Simulation summary

formula & space group & theory & formation energy [eV/atom] \\
\hline
rhombohedral CoTcO$_{3}$ & R$\bar{3}$ & r2SCAN+U & -1.55 \\
full-Heusler Fe$_{2}$TaAl & - & r2SCAN+rVV10 & -0.30 \\
tetragonal VSiP & P4/nmm & r2SCAN & -0.53 \\
TaPd & P4/nmm & PBE & -0.37 \\
hexagonal Ni$_{3}$S$_{2}$Br$_{2}$ & P6$_{3}$mc & r2SCAN+rVV10 & -0.56 \\
triclinic Sn$_{2}$Mo$_{3}$F$_{13}$ & P$\bar{1}$ & PBE & -2.23 \\
cubic NaOsF$_{6}$ & Fm$\bar{3}$m & r2SCAN & -2.35 \\
tetragonal CsCo$_{2}$Te$_{2}$ & I4/mmm & r2SCAN+rVV10 & -0.38 \\